DFT results

5-layer stack of MoS2 in AbA CaC AcA BaB AbA stacking, registry given bottom first, anions in caps / optB86b-vdW (remark: not checked against measurements) / VBM relative to the vacuum level above: -5.460 eV / CB edge position vs. top vacuum level: -4.498 eV
6-layer WS2 with AbA BcB CaC AbA BcB CaC stacking, registry given bottom first, anions in caps / DFT (LDA) (remark: not checked against measurements) / VBM relative to the vacuum level above: -5.395 eV / CB edge position vs. top vacuum level: -4.585 eV